DFT results

Within DFT-HSE06, stannite Cu2ZnSiTe4 is found to have a calculated band gap of 1.1 eV. As measured, Cu2ZnSiTe4 (I-42m) has a band gap of 1.47 eV (tetragonal).
tetragonal Al2BP2As (space group I-4m2) ([100] axis strained uniaxially by -1%) was studied in DFT-r2SCAN, where its length of lattice vector c equals 16.29 Å, its mass density equals 3.107 g/cc, its avg. NN distance rNN equals 2.230 Å, its minimum first-shell distance around P equals 2.106 Å, its first-shell P bond distance (max.) equals 2.338 Å and its mean strain normal to the load axis equals 0.190 %.
rhombohedral CdPbS2 (space group R3m) was studied in SCAN+rVV10, where its cell volume per atom equals 29 A^3/atom.
Within SOGGA11-X, monoclinic AgAuCl4 (silver tetrachloroaurate) (space group C2/c) is found to have a calculated band gap of 3.8 eV.
orthorhombic Ru5Ag3 (space group Amm2) was studied in MACE-MPA-0 (machine-learned potential), where its G_VRH equals 38.33 GPa, its E_Hill equals 104.5 GPa, its Poisson's ratio (Hill) equals 0.363, its aggregate compressional wave velocity VP equals 3.990 km s⁻¹, its transverse acoustic velocity vT in polycrystalline form equals 1.848 km s⁻¹ and its Debye temperature derived from elastic moduli equals 249.5 K.
Within DFT-PBEsol, monoclinic Ta2NbCN2 (space group Pm) (remark: without LO-TO splitting) is found to have a highest-frequency Γ mode without LO–TO splitting of 740 cm-1.
tetragonal Pb2FeNbO6 (space group P4/mmm) was studied in mBEEF, where its density of states within about 0.2 eV of the Fermi energy equals 0.111 states/eV per atom, its spin polarisation near the Fermi level equals -64.36 % and its maximum site-projected spin moment equals 4.111 Bohr magnetons. As measured, PbFe0.5Nb0.5O3 (alloy, rhombohedral perovskite, R3) has an ordered moment of 2.55 μB (polycrystal, for Fe, 4.2 K, neutron diffraction).
Within DFT-PBEsol, cubic Sc4NO3 (space group Pm-3m) is found to have a cell volume per atom of 11 A^3/atom.
Hf2Ti2CN3 (space group Pmmm) was studied in LAK, where its density of states within about 0.2 eV of the Fermi energy equals 0.334 states/eV per atom.
TlScCdF6 (space group P312) was studied in PET-MAD-S 1.6 (machine-learned potential), where its elastic stiffness coefficient c44 equals 11.55 GPa, its Poisson's ratio (Hill) equals 0.353, its aggregate compressional wave velocity VP equals 3.114 km s⁻¹, its transverse acoustic velocity vT in polycrystalline form equals 1.485 km s⁻¹ and its Debye temperature derived from elastic moduli equals 187.0 K.
Within DFT-r2SCAN, rhombohedral Li4HgN2 (space group R-3m) is found to have an electron band mass of 0.48 m_0.
Within DFT-r2SCAN, monoclinic Ba4Cu2Sb3P (space group Cm) is found to have a cell volume per atom of 33 A^3/atom.
Within MACE-MPA-0 (machine-learned potential), cubic TaRh2In (space group Fm-3m) is found to have a formation energy from the elements of -0.4 eV/atom.
Within DFT-r2SCAN, LaLu2Ga2 (space group I4/mmm) is found to have a cell volume per atom of 26 A^3/atom.
Within PET-OMat-S+D3(BJ) (machine-learned potential), monoclinic Y2H2SeS3 (space group Pm) ([010] axis strained uniaxially by +1.5%) is found to have a cell volume per atom of 22 A^3/atom.
Within PBE0, orthorhombic CaS3 (calcium trisulfide) (space group Aea2) (-2.25% (001) biaxial strain, out-of-plane dimension fixed) is found to have a calculated lowest direct bandgap of 2.562 eV.